We ran DFT (r2SCAN) on TiMoCAs (P-6m2) (on the lattice of TiNbCAs) and found that its phonon-limited resistivity at 300 K is 80.5 μΩ cm.
When SrCa2Cu (P4mm) is calculated with DFT (r2SCAN), the phonon-limited resistivity at 300 K is 21.2 μΩ cm.
We ran DFT (PBEsol) on Ti3InN (Pmmm) and found that its phonon-limited resistivity at 300 K is 59.7 μΩ cm.
We ran DFT (PBEsol) on Ta2W4Ru (R-3m) and found that its phonon-limited resistivity at 300 K is 17.6 μΩ cm.
We ran DFT (PBEsol) on TaZrCGe (P-6m2) (same cell size and shape as HfZrCGe) and found that its phonon-limited resistivity at 300 K is 51.3 μΩ cm.
We ran DFT (PBEsol) on Zr2CO (R-3m) (at a pressure of 4 GPa) and found that its phonon-limited resistivity at 300 K is 14.1 μΩ cm.
We ran DFT (PBEsol) on ZrTi4C5 (I4/m) (same cell size and shape as TaTi4C5) and found that its phonon-limited resistivity at 300 K is 13.5 μΩ cm.
We ran DFT (r2SCAN) on NbWGe2Si2 (P4mm) and found that its phonon-limited resistivity at 300 K is 18.1 μΩ cm.
When Ti3GaB4 (Pmmm) is calculated with DFT (r2SCAN), the phonon-limited resistivity at 300 K is 26.6 μΩ cm.
When YNiAg (Cmcm) is calculated with DFT (PBEsol), the phonon-limited resistivity at 300 K is 24.3 μΩ cm.
We ran DFT (r2SCAN) on Mg3Rh4Al (P4/mmm) and found that its phonon-limited resistivity at 300 K is 4.8 μΩ cm.
When SrMg2PtCd (I4mm) is calculated with DFT (PBEsol), the phonon-limited resistivity at 300 K is 14.5 μΩ cm.
We ran DFT (r2SCAN) on W4Mo2C3Si3 (P3m1) and found that its phonon-limited resistivity at 300 K is 55.2 μΩ cm.
We ran DFT (PBEsol) on IrAl (P3m1) (same cell size and shape as NiAl) and found that its phonon-limited resistivity at 300 K is 13.9 μΩ cm.
When TiMoNi (I4mm) is calculated with DFT (PBEsol), the phonon-limited resistivity at 300 K is 28.0 μΩ cm.
We ran DFT (PBEsol) on Ti2CuSn (P4/mmm) and found that its phonon-limited resistivity at 300 K is 23.3 μΩ cm.
We ran DFT (PBEsol) on NbPd2 (Cmcm) and found that its phonon-limited resistivity at 300 K is 30.4 μΩ cm.
We ran DFT (r2SCAN) on Nb4CN (P-3m1) and found that its phonon-limited resistivity at 300 K is 22.9 μΩ cm.
We ran DFT (PBEsol) on Pt2Ag (P-3m1) and found that its phonon-limited resistivity at 300 K is 7.9 μΩ cm.
When Zn2InN (R-3m) is calculated with DFT (r2SCAN), the phonon-limited resistivity at 300 K is 40.3 μΩ cm.
When TaVN2 (P-6) is calculated with DFT (PBEsol) (remark: doubtful), the phonon-limited resistivity at 300 K is 40.6 μΩ cm.
When TiWAl (I4mm) is calculated with DFT (PBEsol) (remark: doubtful), the phonon-limited resistivity at 300 K is 86.3 μΩ cm.
When CoCuSn2 (P-3m1) is calculated with DFT (PBEsol), the phonon-limited resistivity at 300 K is 11.2 μΩ cm.
We ran DFT (PBEsol) on WSn2 (I4/mcm) and found that its phonon-limited resistivity at 300 K is 19.5 μΩ cm.
When ScNbC2 (R-3m) is calculated with DFT (PBEsol), the phonon-limited resistivity at 300 K is 20.5 μΩ cm.
When ZrNbW2N4 (Pmm2) is calculated with DFT (PBEsol), the phonon-limited resistivity at 300 K is 36.6 μΩ cm.
We ran DFT (PBEsol) on Zr2Si3 (Fdd2) and found that its phonon-limited resistivity at 300 K is 73.6 μΩ cm.
We ran DFT (r2SCAN) on AgPt5 (P4/mmm) and found that its phonon-limited resistivity at 300 K is 16.5 μΩ cm.
When Ir2MgGa (Fm-3m) is calculated with DFT (r2SCAN), the phonon-limited resistivity at 300 K is 2.8 μΩ cm.
When BaSrAl4 (Imm2) is calculated with DFT (r2SCAN) (remark: doubtful), the phonon-limited resistivity at 300 K is 31.4 μΩ cm.
When ZrNbCO (P4/mmm) (same cell size and shape as ZrNbCN) is calculated with DFT (PBEsol), the phonon-limited resistivity at 300 K is 26.1 μΩ cm.
We ran DFT (PBEsol) on TiNb5N6 (P-62m) and found that its phonon-limited resistivity at 300 K is 24.5 μΩ cm.